Simulation summary

Formula, Symmetry, Case, Functional, Remark, Result
GeSiO4, P321, -, vdW-DF-cx, doubtful, hole mass (harmonic mean over directions) 2.093 m_e
GeSc4Te7, P-3m1, -, rev-vdW-DF2, -, hole mass (harmonic mean over directions) 0.370 m_e
Ge1 N8 Si5, Pm, (001) plane strained biaxially by -2%, GFN1-xTB (tight binding), -, "hole mass (harmonic mean over directions) 1.923 m_e; energy relative to the unstrained cell 9.485 meV/atom; mean in-plane stress, positive in tension -6.670 GPa"
Hf1 O8 Si1 Ti2, P2/m, -, PBEsol, -, hole mass (harmonic mean over directions) 1.805 m_e